DFT results

We ran DFT (r2SCAN) on an O atom (bonded to 1 In and 2 Ga; 3.80 Å from the defect) at an O vacancy holding one H (charge -1; as H on metal; the missing O was bonded to 1 In and 2 Ga; nearest metals Ga at 1.8 Å, In at 2.1 Å, Ga at 2.1 Å, Ga at 3.4 Å and Ga at 3.6 Å) in amorphous In-Ga oxide (In:Ga = 1:5) (remark: such values missed their lab check; a learned potential made the glass; metals trap two of the electrons, and in HSE06 such forms are almost never as stable as charge +1) and found that its nuclear quadrupole coupling constant C_Q of ¹⁷O is 5.33 MHz and its electric field gradient asymmetry parameter is 0.45.
When an O atom (bonded to 4 In; 3.66 Å from the defect) at interstitial H (charge -1; as a hydroxyl; nearest metals In at 2.5 Å, In at 2.5 Å, Ga at 2.5 Å, Ga at 2.6 Å and In at 2.6 Å) in amorphous In-Ga oxide (In:Ga = 1:2) is calculated with DFT (r2SCAN) (remark: such values missed their lab check; a learned potential made the glass; metals trap two of the electrons, and in HSE06 such forms are almost never as stable as charge +1), the nuclear quadrupole coupling constant C_Q of ¹⁷O is 2.99 MHz and the electric field gradient asymmetry parameter is 0.53.